Simulation summary

Calculations on trigonal CSi₃ (space group P3m1) with MACE-MPA-0 (machine-learned potential) yield a bulk elastic modulus of 83 GPa.
With PET-OMat-S (machine-learned potential), we obtain for monoclinic Mg₅HgSTe₅ (space group Cm) a bulk elastic modulus of 36 GPa.
With GFN1-xTB (tight binding), we obtain for hexagonal LiCdC₁₂ (space group P6/mmm) a bulk elastic modulus of 114 GPa.
With SevenNet-l3i5 (machine-learned potential), we obtain for monoclinic MgZn₇S₈ (space group Pm) a bulk elastic modulus of 66 GPa.
Calculations on cubic Fe (iron) (space group Fm3̄m) with PBEsol yield a bulk elastic modulus of 327 GPa. As measured, Fe (bcc, Im-3m) has a bulk modulus of 172 GPa.
With MACE-MPA-0 (machine-learned potential), we obtain for tetragonal LuPtNiSi₂ (space group I4mm) a bulk elastic modulus of 149 GPa.
Calculations on Ni (space group Fm-3m) with LDA yield a bulk elastic modulus of 254 GPa. In experiments on it, the bulk modulus is 177.3 GPa (soft).
With SevenNet-l3i5 (machine-learned potential), we obtain for monoclinic PdNiIn₂ (space group P2₁/m) a bulk elastic modulus of 103 GPa.
Calculations on cubic AuLiGa (space group F4̄3m) with PBEsol yield a bulk elastic modulus of 64 GPa.
Calculations on rutile WO2 (space group P42/mnm) with PBEsol yield a bulk elastic modulus of 313 GPa.
Calculations on hexagonal SnSi₂C₃ (space group P6₃mc) with PET-OMat-S (machine-learned potential) yield a bulk elastic modulus of 169 GPa.
With PBE+D3(BJ), we obtain for trigonal In₄Se₃S (space group P3m1) a bulk elastic modulus of 29 GPa.
With MACE-MPA-0 (machine-learned potential), we obtain for Na2BiSbO6 (space group R3) a bulk elastic modulus of 110 GPa.
With PBEsol, we obtain for Ga3P2As (space group P3m1) a bulk elastic modulus of 80 GPa.
With PBEsol, we obtain for monoclinic Ga₄P₂AsSb (space group Cm) a bulk elastic modulus of 70 GPa.
Calculations on 2H-tin disulfide with PBE+D3(BJ) yield a bulk elastic modulus of 37 GPa. In experiments on SnS2 (P-3m1), the bulk modulus is 29 GPa (berndtite, single crystal, isothermal, linear P-V fit to 5 GPa, static compression).